First-principles data

crystal  symmetry  theory  remark  bulk modulus B0 [GPa]
CuAl₂PSe₂  I4̄m2  DFT-PBEsol  -  78
LaY4Au  P4/mmm  DFT-PBEsol  -  47
MnSnAl  P4₂/mmc  DFT-HSE06  doubtful  48
ZrMoGe₂Si₂  C2/m  DFT-PBEsol  -  149
CoPt4  I4/m  DFT-PBEsol  -  270
YIr4In  F-43m  PET-OMat-S (machine-learned potential)  -  200
ordered Sc₀.₂₅In₀.₂₅Al₀.₅N  P4̄m2  PET-OMat-S (machine-learned potential)  -  156
Ti2N2O  Cmc21  DFT (LDA)  -  104